Calculated properties

formula, system, method, remark, number of conduction-band electrons per donor
GaN (space group P63mc) doped with 1.2×10²¹ cm⁻³ Ge (2.78% of the Ga sublattice), "periodic array of neutral dopants, at the undoped r2SCAN lattice, no spin-orbit coupling", DFT-r2SCAN, not checked against measurements, 1
silicon (space group Fd-3m) substitutionally doped with arsenic to 2.3×10²⁰ atoms/cm³ (0.463 atomic percent), "periodic array of neutral dopants, at the undoped r2SCAN lattice, no spin-orbit coupling", TASK on r2SCAN geometries, not checked against measurements, 1